Simulation summary

K2SbOF5 (P3_1), (10-11) facet by r2SCAN+rVV10 => surface energy 0.30 J/m2